{"compound": "Nb2MoGa2", "space_group": "P4/mbm, no. 127", "system": "(100) slab, t_film = 6.7 Å", "method": "optB88-vdW", "work function [eV]": 4.51}